Computed values

ruthenium(III) iodide (RuI3) (P-62m); DFT-r2SCAN; theoretical density: 5.55 g cm⁻³; E_coh: 2.67 eV atom⁻¹; vs lab value: RuI3 (hexagonal, P63/mcm): density 6 g/cm³ (298 K)
ZrZnBi (P4/nmm), no spin; r2SCAN+rVV10; ΔHf: -0.1 eV atom⁻¹
Zr2AlSb2 (P2_1); r2SCAN+rVV10; atomic volume: 22 Å³ per atom
TlTeF5 (Pnma); G0W0 with the Bethe-Salpeter equation (from r2SCAN); lowest zero-momentum exciton energy EX (G0W0/BSE): 6.72 eV; calculated binding energy of the exciton associated with the optical gap: 1.30 eV